Crystal	Symmetry	Theory	Result
tetragonal CuGa<sub>3</sub>As<sub>2</sub>Te<sub>2</sub>	P-4m2	DFT (r2SCAN)	1D RMS atomic displacement (Te, 0 K) 3.8 pm; 1D RMS atomic displacement (Te, 300 K) 9.5 pm
tetragonal PbTiO3	P4mm	DFT (r2SCAN)	1D RMS atomic displacement (O, 0 K) 6.1 pm; 1D RMS atomic displacement (O, 300 K) 9.6 pm; 1D RMS atomic displacement (Ti, 0 K) 3.9 pm; 1D RMS atomic displacement (Ti, 300 K) 7.5 pm; 1D RMS atomic displacement (Pb, 0 K) 3.5 pm; 1D RMS atomic displacement (Pb, 300 K) 9.4 pm
CdIn2SiAs4	I-42m	DFT (r2SCAN)	1D RMS atomic displacement (Si, 0 K) 4.9 pm; 1D RMS atomic displacement (Si, 300 K) 9.1 pm; 1D RMS atomic displacement (As, 0 K) 4.2 pm; 1D RMS atomic displacement (As, 300 K) 9.8 pm; 1D RMS atomic displacement (Cd, 0 K) 4.6 pm; 1D RMS atomic displacement (Cd, 300 K) 12.4 pm
YCuSnS3	P2_1/m	DFT (r2SCAN)	1D RMS atomic displacement (S, 0 K) 5.3 pm; 1D RMS atomic displacement (S, 300 K) 10.4 pm; 1D RMS atomic displacement (Cu, 0 K) 5.4 pm; 1D RMS atomic displacement (Cu, 300 K) 12.9 pm; 1D RMS atomic displacement (Y, 0 K) 4.1 pm; 1D RMS atomic displacement (Y, 300 K) 9.8 pm
orthorhombic Mg<sub>2</sub>PN<sub>3</sub>	Cmc2<sub>1</sub>	DFT (r2SCAN)	1D RMS atomic displacement (N, 0 K) 5.1 pm; 1D RMS atomic displacement (N, 300 K) 6.8 pm; 1D RMS atomic displacement (Mg, 0 K) 5.0 pm; 1D RMS atomic displacement (Mg, 300 K) 7.3 pm; 1D RMS atomic displacement (P, 0 K) 3.7 pm; 1D RMS atomic displacement (P, 300 K) 5.2 pm
trigonal barium strontium oxide BaSr<sub>2</sub>O<sub>3</sub>	P-3m1	DFT (r2SCAN)	1D RMS atomic displacement (O, 0 K) 6.5 pm; 1D RMS atomic displacement (O, 300 K) 9.8 pm; 1D RMS atomic displacement (Sr, 0 K) 4.0 pm; 1D RMS atomic displacement (Sr, 300 K) 8.3 pm; 1D RMS atomic displacement (Ba, 0 K) 3.8 pm; 1D RMS atomic displacement (Ba, 300 K) 9.0 pm
β-silicon nitride	P6<sub>3</sub>/m	DFT (r2SCAN)	1D RMS atomic displacement (N, 0 K) 4.8 pm; 1D RMS atomic displacement (N, 300 K) 6.0 pm; 1D RMS atomic displacement (Si, 0 K) 3.8 pm; 1D RMS atomic displacement (Si, 300 K) 5.0 pm
monoclinic Sc<sub>2</sub>GeTe<sub>4</sub>	C2/m	DFT (r2SCAN)	1D RMS atomic displacement (Sc, 0 K) 5.1 pm; 1D RMS atomic displacement (Sc, 300 K) 11.1 pm; 1D RMS atomic displacement (Ge, 0 K) 5.6 pm; 1D RMS atomic displacement (Ge, 300 K) 14.4 pm; 1D RMS atomic displacement (Te, 0 K) 4.0 pm; 1D RMS atomic displacement (Te, 300 K) 10.2 pm
stannite copper cadmium germanium sulfide	-	DFT (r2SCAN)	1D RMS atomic displacement (Cd, 0 K) 4.6 pm; 1D RMS atomic displacement (Cd, 300 K) 12.1 pm
Ag3AuSe2	I4132	DFT (r2SCAN)	1D RMS atomic displacement (Se, 0 K) 4.8 pm; 1D RMS atomic displacement (Se, 300 K) 13.4 pm; 1D RMS atomic displacement (Ag, 0 K) 5.1 pm; 1D RMS atomic displacement (Ag, 300 K) 15.2 pm; 1D RMS atomic displacement (Au, 0 K) 4.3 pm; 1D RMS atomic displacement (Au, 300 K) 14.5 pm
InGaAs2	I-42d	DFT (r2SCAN)	1D RMS atomic displacement (Ga, 0 K) 4.4 pm; 1D RMS atomic displacement (Ga, 300 K) 9.8 pm; 1D RMS atomic displacement (As, 0 K) 4.1 pm; 1D RMS atomic displacement (As, 300 K) 9.3 pm; 1D RMS atomic displacement (In, 0 K) 4.1 pm; 1D RMS atomic displacement (In, 300 K) 10.5 pm
3R-molybdenum ditelluride	-	DFT (r2SCAN)	1D RMS atomic displacement (Mo, 0 K) 3.4 pm; 1D RMS atomic displacement (Mo, 300 K) 7.8 pm; 1D RMS atomic displacement (Te, 0 K) 3.5 pm; 1D RMS atomic displacement (Te, 300 K) 8.3 pm